At the HSE06 hybrid DFT level, a neutral La-on-Al antisite (site 2 of 5) in La2AgAl7 (P-4m2) (40-atom cell, from the pure elements) (remark: doubtful: it includes the strain energy of another functional's geometry) shows a defect formation energy of 2.32 eV. According to r2SCAN meta-GGA, the (0001) surface of GaSb (R-3m) (14.2 Å film) has a density of states within about 0.2 eV of the Fermi level of 0.602 states/eV per atom. According to HSE06 hybrid DFT, a neutral vacancy on the In sublattice (V_In) (next to 2 Hg and 4 Te) in In4HgTe3 (P2/c) (32-atom supercell, elemental reference states) (remark: doubtful: it includes the strain energy of another functional's geometry) has a defect formation energy of 0.35 eV. At the DFT (PBEsol) level, As substituting for S in Zn5SSe3Te (R3m) (1 in 4) shows a substitution energy of 1.76 eV. According to vdW-DF-C09, a neutral Ni-on-Mg antisite (14-fold site) in Mg3Ni2In2 (R-3m) (28-atom cell) has a density of states within about 0.4 eV of the Fermi level of 0.384 states/eV per atom. According to HSE06 hybrid DFT, a (110)-oriented Ta5WRu4 surface (P4/mmm) (film 9.0 angstroms in thickness) has a theoretical band gap of 0.00 eV. According to HSE06 hybrid DFT, Ba2Pt3CuGe4 (P-4m2) has a density of states within about 0.4 eV of the Fermi level of 0.404 states/eV per atom. At the r2SCAN meta-GGA level, a neutral vacancy on the C sublattice (V_C) in Zr4AlC2Sb (P-6m2) (32 atoms/cell) shows a density of states within about 0.4 eV of the Fermi level of 0.451 states/eV per atom.